First-principles data

## bixbyite La2O3
r²SCAN, under hydrostatic pressure results
bulk modulus from hydrostatic compression: 119 GPa

## NaNbO3 (R3c)
r²SCAN, under hydrostatic pressure results
bulk modulus from hydrostatic compression: 119 GPa

## AlB2-type CrB2 (P6/mmm)
r²SCAN, under hydrostatic pressure results
bulk modulus from hydrostatic compression: 222 GPa

## rhombohedral GdLu3O6 (R3, No. 146)
r²SCAN, under hydrostatic pressure results
bulk modulus from hydrostatic compression: 153 GPa